At the DFT-r2SCAN level, GaTa2F11 (Ibam, no. 72) shows an average QTAIM atomic volume of Ga of 22.2 Å³, an average QTAIM atomic volume of Ta of 8.8 Å³ and an average QTAIM atomic volume of F of 15.0 Å³. At the DFT-r2SCAN level, Y6Ag5Au (Cmmm) shows an average QTAIM atomic volume of Y of 16.9 Å³, an average QTAIM atomic volume of Ag of 29.8 Å³ and an average QTAIM atomic volume of Au of 33.2 Å³. According to DFT-r2SCAN, Ag2HgF5 (C2/c) has an average QTAIM atomic volume of Ag of 17.0 Å³, an average QTAIM atomic volume of Hg of 18.7 Å³ and an average QTAIM atomic volume of F of 13.5 Å³. At the r2SCAN+rVV10 level, BaCaCuGa (R3m) shows an average QTAIM atomic volume of Ba of 39.9 Å³, an average QTAIM atomic volume of Ca of 27.8 Å³, an average QTAIM atomic volume of Cu of 25.5 Å³ and an average QTAIM atomic volume of Ga of 34.6 Å³. At the r2SCAN+rVV10 level, Li2AgAsSe4 (I-4, no. 82) shows an average QTAIM atomic volume of Li of 3.9 Å³, an average QTAIM atomic volume of Ag of 23.6 Å³, an average QTAIM atomic volume of As of 18.0 Å³ and an average QTAIM atomic volume of Se of 36.3 Å³. At the DFT-r2SCAN level, Hf4Zr2In3C3 (C2/c) shows an average QTAIM atomic volume of Hf of 14.4 Å³, an average QTAIM atomic volume of Zr of 14.3 Å³, an average QTAIM atomic volume of In of 28.2 Å³ and an average QTAIM atomic volume of C of 14.5 Å³. According to DFT-r2SCAN, Hf2NbRu3 (P4/mmm) has an average QTAIM atomic volume of Hf of 12.7 Å³, an average QTAIM atomic volume of Nb of 13.7 Å³ and an average QTAIM atomic volume of Ru of 19.9 Å³. According to r2SCAN+rVV10, Rb6HgS4 (P63mc) has an average QTAIM atomic volume of Rb of 28.7 Å³, an average QTAIM atomic volume of Hg of 24.2 Å³ and an average QTAIM atomic volume of S of 38.5 Å³. At the DFT-r2SCAN level, DyCu3S3 (R-3, no. 148) shows an average QTAIM atomic volume of Dy of 15.1 Å³, an average QTAIM atomic volume of Cu of 12.7 Å³ and an average QTAIM atomic volume of S of 22.8 Å³. At the r2SCAN+rVV10 level, GaPSe2S2 (C2, no. 5) shows an average QTAIM atomic volume of Ga of 13.6 Å³, an average QTAIM atomic volume of P of 12.6 Å³, an average QTAIM atomic volume of Se of 30.9 Å³ and an average QTAIM atomic volume of S of 27.9 Å³. At the r2SCAN+U level, Sr2FeAmO6 (Fm-3m, no. 225) shows an average QTAIM atomic volume of Sr of 17.1 Å³, an average QTAIM atomic volume of Fe of 7.1 Å³, an average QTAIM atomic volume of Am of 13.8 Å³ and an average QTAIM atomic volume of O of 13.5 Å³. At the r2SCAN+rVV10 level, chalcopyrite MgGeSb2 shows an average QTAIM atomic volume of Mg of 8.2 Å³, an average QTAIM atomic volume of Ge of 24.5 Å³ and an average QTAIM atomic volume of Sb of 45.7 Å³.